Q: What does PBEsol give for PdAu2Cu2Zn2 (C2/m)?
A: The density of states within about 0.4 eV of the Fermi energy is 0.307 states/eV per atom.